Calculated properties

1. hybrid organosilica glass (SiCOH) with CH2 substituted for one in four bridging oxygens (simulation cell Si32C16O48H32), one N2 molecule, most stable site in a single supercell, center 3.25 Å from the nearest unperturbed host atom, shortest guest–host distance d(N–H) = 2.98 Å: rev-vdW-DF2 on r2SCAN+rVV10 geometries (remark: not checked against measurements; the glass is a bond-switching model) incorporation energy relative to the isolated gas species (negative if bound) -0.27 eV
2. an isolated pair of neutral B and F atoms, lowest electronic state found: scalar-relativistic r2SCAN HOMO level at 0.6 Å separation -5.61 eV, HOMO level at 0.7 Å separation -5.78 eV, HOMO level at 0.8 Å separation -5.95 eV, HOMO level at 0.9 Å separation -6.14 eV, HOMO level at 1 Å separation -6.34 eV, HOMO level at 1.1 Å separation -6.58 eV
3. NiScC2 [P4/nmm], r2SCAN-optimized geometry: GGA-PBEsol Sharvin conductance per unit area through the (001) plane 0.607 ×10¹⁵ S/m², Sharvin conductance per unit area through the (100) plane 0.554 ×10¹⁵ S/m², Sharvin conductance per unit area through the (110) plane 0.585 ×10¹⁵ S/m², Sharvin conductance per unit area through the (101) plane 0.581 ×10¹⁵ S/m², Sharvin conductance per unit area through the (111) plane 0.589 ×10¹⁵ S/m²
4. Al atom adsorbed on the mixed Al–Zr termination of CrB-type ZrAl(001), surface reconstruction not considered: RPBE (remark: the same calculation in r2SCAN missed its lab check on pure metals' adatoms; no saddle was resolved above the path's highest minimum; the saddle point is unconfirmed; uses lower magnetic states in which it wasn't relaxed; this ideal face wouldn't be stable in equilibrium) migration barrier along [100] 0.53 eV, migration energy perpendicular to [100] 1.73 eV
5. non-crystalline In2O3, O atom (bonded to 3 In at 2.03 to 2.16 Å), melt-quench model no. 4, without defects: HSE06 on r2SCAN geometries (remark: such values missed their lab check; a learned potential made the glass) ¹⁷O quadrupole coupling constant (C_Q) 5.05 MHz
6. amorphous In-Ga-O with In:Ga = 1:5, Ga atom (bonded to 4 O; 3.39 Å from the defect) at an O vacancy (charge +2; the missing O was bonded to 3 Ga; nearest metals Ga at 2.1 Å, Ga at 2.6 Å, Ga at 2.7 Å, Ga at 3.1 Å and Ga at 3.4 Å): HSE06 on r2SCAN geometries (remark: such values missed their lab check; a learned potential made the glass; includes a lasting rearrangement of the glass) NQCC C_Q for Ga-71 16.0 MHz
7. iPrOH adsorbed on hydroxylated wurtzite ZnO(10-10), with 3.0 terminal OH, 3.0 bridging OH and 3.0 H2O per nm², coverage 0.75 per nm², intact: rev-vdW-DF2//r2SCAN+rVV10 (remark: not checked against measurements) electronic adsorption energy ΔE_ads, exothermic negative -0.74 eV
8. V-substituted 2H-WS2 (P63/mmc, 4.17% of W replaced, N_V = 7.7×10²⁰ cm⁻³), bulk layered structure, periodically repeated neutral impurities, r2SCAN+rVV10 lattice of the pure host, spin-orbit coupling not included: HSE06 on r2SCAN+rVV10 geometries (remark: this method missed its lab check) optical effective mass along c of the undoped host in the rigid-band approximation at the same hole concentration 0.889 m_0, optical effective mass in the plane normal to c of the pure host with the Fermi level rigidly shifted to give the same hole density 0.682 m_0
9. polar Pca2₁ phase of HfO2 with 6.25 cat.% Dy and compensating vacancies on 1.56% of O sites, cell and ions relaxed to zero stress, single Hf30Dy2O63 SQS cell, single-domain state, 1 along the long axis, 3 along P measured from the fluorite phase: r2SCAN+rVV10 (remark: not checked against measurements) piezoelectric coefficient e33 -1.37 C m⁻², piezoelectric coefficient e31 -1.37 C m⁻², piezoelectric coefficient e32 -1.42 C m⁻², piezoelectric coefficient e15 -0.19 C m⁻², piezoelectric coefficient e24 0.61 C m⁻²
10. cubic boron arsenide [F-43m], Si replacing B, global-minimum configuration found for each charge state: r²SCAN (remark: not checked against measurements) elastic dipole P at charge +1, Fermi level at the valence band maximum, with Pij = P δij (positive for expansion of the host) 12.5 eV
11. Si(100)-(2×1), with one Cl on each dimer atom, surface Cl atom (bonded to Hf of the adsorbate; 2.4 Å above the adsorbate-free surface's top heavy atom) beside reacted Hf(OMe)4 (turned into C4H12Cl2HfO4 (with Cl2 from the slab, on Si)), coverage 0.85 per nm²: PBEsol ΔSCF on r2SCAN+rVV10 geometries (remark: its lab check passed, but had no case like this; other products may be lower) Cl 2p3/2 binding energy (referenced to the vacuum level of the adsorbate-free surface, calibrated to one measured line) 203.79 eV
12. Mn adatom on bare AlN(10-10): rev-vdW-DF2 (remark: the same calculation in r2SCAN+rVV10 missed its lab check on metal adatoms) E_ads (vs. isolated atom, negative = bound) -2.102 eV
13. substitutional nitrogen impurity (N_O) in low-density (5.24 g cm⁻³) amorphous InGaZnO4, 4-fold O site, pre-defect distances 1.99/2.00 Å to Zn and 2.05/2.16 Å to In: DD-PBE0 (remark: a learned potential made the glass; not checked against measurements, and a related check on crystals missed; a single hole may be bound too weakly; one site in one model) donor ionization energy (0/+) 1.26 eV, (-/0) charge transition level below the CBM 1.63 eV, (0/+) charge transition level above the VBM 2.40 eV, acceptor ionization energy (-/0) 2.04 eV
14. amorphous Si3N4 with 4.3×10¹⁴ cm⁻² NH2 and 4.3×10¹⁴ cm⁻² NH, reaction [C2H3O2]* + Ru(EtCp)2 → EtCp* + [C2H3O2]Ru(EtCp) (Ru(EtCp)2 = bis(ethylcyclopentadienyl)ruthenium) at a full inhibitor layer of acetic acid (bound by AcOH + NH2* → C2H3O2* + NH3; 4.3 per nm²), supercell area of 1.16 nm²: ωB97M-V//r2SCAN+rVV10 (remark: not checked against measurements; from a constrained structure, not a true saddle; its edge-sharing tetrahedra may be unusually reactive; one patch of a glass that a learned potential made; the slab has a lower form) energy of the transition state with respect to the separated reactants 5.03 eV, transition-state energy relative to the adsorbed state 6.03 eV
15. a vacancy of S in free-standing monolayer GaS: r2SCAN+rVV10+SOC (remark: such values missed their lab check) (+/2+) charge transition level above the VBM -0.47 eV, (+/2+) charge transition level below the CBM 3.27 eV, CTL (+2/+1) w.r.t. vacuum -6.96 eV, (0/+) charge transition level above the VBM 0.12 eV, donor ionization energy (0/+) 2.68 eV, CTL (+1/0) w.r.t. vacuum -6.37 eV
16. titanium trialuminide [I4/mmm], unsupported nanowire of diameter 0.61 nm with its axis along [110], made, D022 structure, 10 atoms per repeat, as Al7Ti3, 300 K, current along the wire: PBEsol on rescaled r2SCAN geometries (remark: not checked against measurements) ballistic Landauer conductance at μ − EF = -0.2 eV 2.00 G₀, ballistic Landauer conductance at μ − EF = -0.1 eV 2.37 G₀, ballistic Landauer conductance at μ − EF = +0.1 eV 2.62 G₀, ballistic Landauer conductance at μ − EF = +0.2 eV 2.46 G₀
17. aqueous conversion of [Co(C4H4O6)(H2O)3] (octahedral, quartet, ligand bound by 1 alcohol OH and 2 carboxyl O, protonated at alcohol O and coordinated alcohol O) to [Co(C4H4O6)(H2O)4] (octahedral, quartet, ligand bound by 2 carboxyl O, protonated at alcohol O ×2), balanced by liquid water; ligand, in any protonation state: L-tartrate: PBE0-D3(BJ)/SMD//B3LYP-D4 with no outer waters (remark: not checked against measurements) ΔG° at 25 °C 8.5 kJ mol⁻¹
18. PtCd [P4/mmm]: PBEsol + Boltzmann transport (remark: the same calculation in r2SCAN missed its lab check) EMFP at 295 K, ∥ a (ρλ product / phonon-limited resistivity) 28.6 nm, electron mean free path λ along c at 295 K, from the ρλ product and the phonon-limited resistivity 35.1 nm, current-weighted average electronic mean free path in the a direction at 295 K 31.4 nm, λe along c (current-weighted, T = 295 K) 36.6 nm
19. α-cristobalite SiO2(101) with a single-silanol density of 4.9 nm⁻², band of the O-H stretch of OH bonded to Hf and Si (one mode per cell) at the reacting site before the step Hf-O-H* + SiH3(NiPr2) → Hf-O-SiH3* + HNiPr2 (earlier: HfCl4 binds at O-H and loses Cl as HCl, then H2O replaces the grafted group's Cl with OH, releasing HCl (three times)), simulation cell of 1.6 nm²: rev-vdW-DF2 (remark: not checked against measurements) out-of-plane IR intensity per cell 14 km/mol
20. amorphous In-Zn oxide (In:Zn = 1:1), O atom (bonded to 3 In and 1 Zn; 2.53 Å from the defect) at interstitial H (charge -1; as H on metal; nearest metals In at 1.8 Å, Zn at 1.9 Å, In at 2.5 Å, In at 2.8 Å and Zn at 2.8 Å): HSE06 on r2SCAN geometries (remark: such values missed their lab check; a learned potential made the glass; usually not the lowest form at this charge) ¹⁷O quadrupole coupling constant (C_Q) 1.34 MHz
21. Cu2CaSi2 [I4/mmm]: RPBE + Boltzmann transport (remark: the same calculation in r2SCAN missed its lab check) electron-phonon resistivity at 295 K along [100] 10.5 μΩ-cm, ρc(295 K), phonon-limited 7.10 μΩ-cm, direction-averaged phonon-limited resistivity at 295 K 9.06 μΩ-cm
22. polar Pca2₁ phase of Hf0.5Zr0.5O2 with 6.25 cat.% Y and F on 3.12% of anion sites, no applied stress, one quasirandom Hf15Zr15Y2O62F2 supercell, single-domain homogeneous reversal by way of the T phase (P4_2/nmc): r²SCAN (remark: not checked against measurements) ferroelectric switching barrier 59.3 meV per formula unit, energy of the switched state referenced to the as-built state, dopants staying on the same sites 12.2 meV per formula unit, Ps along c (ΔP/2) 48.3 μC/cm²
23. As-doped 4H-SiC (P6₃mc, 0.781% of Si sites substituted, 3.8×10²⁰ cm⁻³), periodic neutral impurity centers of 3m symmetry, pseudo-cubic site with a first shell of 4 C, pristine r2SCAN lattice vectors, non-SOC calculation: r²SCAN (remark: not checked against measurements; another form is close in energy, and other methods may prefer it) free-electron-to-donor ratio n/ND 1
24. isolated neutral Na–Ar atom pair, lowest-energy electronic solution found, head-on encounter, energy as ECM: scalar-relativistic LDA (remark: not checked against measurements) minimum interatomic separation R_min in a collision at 1 eV 2.061 Å, minimum interatomic separation R_min in a collision at 3 eV 1.790 Å, minimum interatomic separation R_min in a collision at 10 eV 1.489 Å, minimum interatomic separation R_min in a collision at 30 eV 1.190 Å, minimum interatomic separation R_min in a collision at 100 eV 0.835 Å, minimum interatomic separation R_min in a collision at 300 eV 0.602 Å